Calculated properties

Calculations on half-Heusler YNiSb(110) with a fcc Cu(110) overlayer with r2SCAN+rVV10 (remark: this method failed a lab check: work of separation) yield a W_sep of 2.62 J/m^2. With r2SCAN+rVV10, we obtain for cubic MnS(100) with a tetragonal CoPt(001) overlayer (remark: this method failed a lab check: work of separation) a W_sep of 2.14 J/m^2. Calculations on hexagonal NbB₂(0001) with a NaCl-type LaBi(100) overlayer, fit 3 with r2SCAN+rVV10 yield a W_sep of 2.26 J/m^2, a minimum interfacial distance of 2.91 Å and a ΔΦ (LaBi relative to NbB₂) of -0.861 eV. Calculations on Fm-3m Ca(100) on Pnma Ca2Sn(001) with r2SCAN+rVV10 (remark: this method failed a lab check: work of separation) yield a W_sep of 0.927 J/m^2. Calculations on tetragonal CuGaS₂(101) with a hexagonal Na₃P(101̄1) overlayer with r2SCAN+rVV10 yield a W_sep of 1.11 J/m^2, a minimum interfacial distance of 2.09 Å and an interface dipole potential of -1.88 eV. With r2SCAN+rVV10, we obtain for the Pd(111)/TiN(001) (rock salt structure) interface a W_sep of 2.71 J/m^2, an adhesion work (no more than twice the surface energy of the metal) of 2.71 J/m^2 and an interface spacing of 2.29 Å. Calculations on monoclinic InGa₃N₄(010) [wurtzite (11-20)] with a hexagonal Nb₃Te₄(101̄0) overlayer with r2SCAN+rVV10 (remark: this method failed a lab check: work of separation) yield a W_sep of 1.26 J/m^2. Calculations on Fd-3m Gd2Ti2O7(110) on Ama2 Sr2GeSe4(100), fit 2 with r2SCAN+rVV10 yield a W_sep of 1.04 J/m^2, a minimum interfacial distance of 2.47 Å and an interface dipole potential of 0.137 eV. Calculations on monoclinic Y₂SiO₅(201̄) with a η′-Cu₆Sn₅(001) overlayer with r2SCAN+rVV10 (remark: this method failed a lab check: work of separation) yield a W_sep of 0.861 J/m^2. With r2SCAN+rVV10, we obtain for cubic Cu₃Au(100) with a hexagonal WC(101̄1) overlayer a W_sep of 3.64 J/m^2, a minimum interfacial distance of 2.08 Å and a ΔΦ (WC relative to Cu₃Au) of -0.402 eV. With r2SCAN+rVV10, we obtain for P4/nmm TmOI(001) on F-43m InP(100) a W_sep of 0.232 J/m^2, a minimum interfacial distance of 3.54 Å and an interface dipole potential of -0.445 eV. With r2SCAN+rVV10, we obtain for cubic GaSb(111)B with an α-Al(111) overlayer, fit 4 (remark: this method failed a lab check: work of separation) a W_sep of 0.986 J/m^2. With r2SCAN+rVV10, we obtain for cubic TaN(100) with a cubic LuPd(100) overlayer a W_sep of 2.76 J/m^2, a minimum interfacial distance of 2.25 Å and a ΔΦ (LuPd relative to TaN) of 0.396 eV. Calculations on rhombohedral GeTe(112̄0) with a tetragonal Mo₅Si₃(110) overlayer, fit 2 with r2SCAN+rVV10 (remark: this method failed a lab check: work of separation) yield a W_sep of 2.39 J/m^2. Calculations on hexagonal BaAgP(0001) with a cubic ZrC(100) overlayer with r2SCAN+rVV10 (remark: this method failed a lab check: work of separation) yield a W_sep of 0.661 J/m^2. Calculations on tetragonal CuGaS₂(110) with a B1 NaI(100) overlayer, fit 2 with r2SCAN+rVV10 yield a W_sep of 0.251 J/m^2, a minimum interfacial distance of 2.78 Å and an interface dipole potential of -1.00 eV. Calculations on P63/mmc Mg(0001) on Aem2 Bi2TeO5(100) with r2SCAN+rVV10 (remark: this method failed a lab check: work of separation) yield a W_sep of 0.674 J/m^2. Calculations on cubic BaO(100) with a tetragonal AgInSe₂(103) overlayer with r2SCAN+rVV10 yield a W_sep of 0.573 J/m^2, a minimum interfacial distance of 1.90 Å and an interface dipole potential of 2.57 eV. Calculations on hexagonal MoSe₂(0001) with a cubic BP(111)A overlayer, fit 2 with r2SCAN+rVV10 yield a W_sep of 0.648 J/m^2, a minimum interfacial distance of 2.15 Å and an interface dipole potential of 0.000532 eV. With r2SCAN+rVV10, we obtain for zircon-type HfSiO₄(101) with a tetragonal HfO₂(100) overlayer a W_sep of 2.61 J/m^2, a minimum interfacial distance of 2.01 Å and an interface dipole potential of 0.194 eV. With r2SCAN+rVV10, we obtain for P-3m1 TiTe2(0001) on Fm-3m MgS(100) (remark: this method failed a lab check: work of separation) a W_sep of 0.291 J/m^2. With r2SCAN+rVV10, we obtain for hexagonal WC(101̄0) with a cubic NdB₆(111) overlayer, fit 4 a W_sep of 3.13 J/m^2, a minimum interfacial distance of 1.54 Å and a ΔΦ (NdB₆ relative to WC) of -1.36 eV. With r2SCAN+rVV10, we obtain for I-42d AgAlTe2(101) on R-3m AgInO2(01-12) a W_sep of 1.25 J/m^2, a minimum interfacial distance of 1.77 Å and an interface dipole potential of 0.536 eV. With r2SCAN+rVV10, we obtain for C-type Gd₂O₃(110) with a cubic GaSb(110) overlayer a W_sep of 0.575 J/m^2, a minimum interfacial distance of 1.87 Å and an interface dipole potential of 1.38 eV. Calculations on Pm-3m LaZn(110) on P21 HfZrO4(10-2) [ferroelectric hafnia (210)] with r2SCAN+rVV10 (remark: this method failed a lab check: work of separation) yield a W_sep of 2.00 J/m^2. With r2SCAN+rVV10, we obtain for orthorhombic NiSi(001) with a tetragonal Fe₂B(001) overlayer, fit 4 a W_sep of 3.56 J/m^2, a minimum interfacial distance of 2.05 Å and a ΔΦ (Fe₂B relative to NiSi) of 0.888 eV. Calculations on cubic Ar(100) with an orthorhombic Sb₂Se₃(100) overlayer with r2SCAN+rVV10 yield a W_sep of 0.0938 J/m^2, a minimum interfacial distance of 3.78 Å and an interface dipole potential of 0.119 eV. Calculations on tetragonal SrS₂(100) with a monoclinic Y₂SiO₅(111̄) overlayer with r2SCAN+rVV10 yield a W_sep of 1.12 J/m^2, a minimum interfacial distance of 2.39 Å and an interface dipole potential of -1.01 eV. With r2SCAN+rVV10, we obtain for Pm-3m RuAl(100) on P4/mmm TiAlN2(001) [rock salt (100)] a W_sep of 6.47 J/m^2, a minimum interfacial distance of 2.12 Å and a ΔΦ (RuAl relative to TiAlN₂) of 2.68 eV. Calculations on cubic CdTe(100) with a tetragonal Ba₃In₂O₆(001) overlayer with r2SCAN+rVV10 yield a W_sep of 0.583 J/m^2, a minimum interfacial distance of 2.19 Å and an interface dipole potential of -1.89 eV. Calculations on hexagonal MoSe₂(0001) with a columbite CaNb₂O₆(100) overlayer with r2SCAN+rVV10 yield a W_sep of 0.342 J/m^2, a minimum interfacial distance of 3.06 Å and an interface dipole potential of -0.907 eV. With r2SCAN+rVV10, we obtain for rhombohedral MoS₂(0001) with a hexagonal GaN(0001)A overlayer a W_sep of 0.630 J/m^2, a minimum interfacial distance of 1.59 Å and an interface dipole potential of -0.158 eV.